DFT results

- Co$_7$Ni (Fm-3m): r2SCAN compression modulus 211 GPa
- SrPt$_2$As$_2$(302) slab (P2$_1$/c): r2SCAN+rVV10 work function φ 3.9 eV
- NiHfF$_6$ (Fm-3m): HSE06 formation energy per atom -3.4 eV/atom
- magnesium thioindate(210) slab (P4$_1$22): r2SCAN+rVV10 surface energy 0.7 J m⁻²
- SrCa2Si6 (C2/m): r2SCAN phonon contribution to the resistivity at T = 300 K along the best-conducting axis 22.03 μΩ-cm
- K2CN2 (C2/m): r2SCAN+rVV10 G 15 GPa, modulus of elasticity 39 GPa
- PbNiF$_6$ (R-3), temperature: 300: HSE06 HSE06-BTE ratio of four-phonon to total scattering for heat-conducting modes at T = 300 K 13.9 %, κ-weighted median phonon MFP (HSE06, BTE, 300 K) 19.0 nm
- CuGaSeS (Cc), temperature: 300: r2SCAN lattice thermal conductivity along [001] at 300 K obtained by solving the BTE with r2SCAN force constants 8.22 W/m·K
- Ta$_2$Ru (I4/mmm): r2SCAN largest site-resolved magnetic moment 0.23 μB, magnetization 0.05 T, magnitude of the spin polarization at the Fermi level 42 %, energy of the lowest non-ferromagnetic order relative to the ferromagnetic state 6 meV per magnetic atom
- Mg$_2$Zn$_3$Al (R-3m): r2SCAN, from the Fermi surface average plasma frequency 6.74 eV
- orthorhombic TmFe5B2 (Immm, orthorhombic): r2SCAN formation energy per atom -0.3 eV/atom
- Sc4MgAg3 (Pmmm), (001) surface: r2SCAN surface energy 1.2 J m⁻²
- Sc$_6$Mg$_2$N (Fm-3m): r2SCAN G 47 GPa, modulus of elasticity 114 GPa
- Tc$_8$Co(301) slab (I4/mmm): r2SCAN surface energy 2.4 J m⁻²
- diamond cubic elemental silicon (Fd-3m): HSE06 formation energy per atom 0.0 eV/atom
- Cs$_2$LiTbCl$_6$(331) slab (Fm-3m): r2SCAN surface energy 0.2 J m⁻²